Calculated properties

At the PBEsol level, the band of the C-C stretch of CH3 bonded to C (mixed with the rock of CH3 bonded to C; the lower in wavenumber of 2 such; 3 modes per cell) at the reacting site after the step O-H* + Hf(OEt)4 → O-Hf(OEt)3* + EtOH on α-cristobalite SiO₂(101) surface with 4.9 single silanol groups per nm² (1.6 nm² cell) (remark: the product may have lower forms) shows a mean internuclear distance r of the bonds taking part in the stretch of 1.513 Å.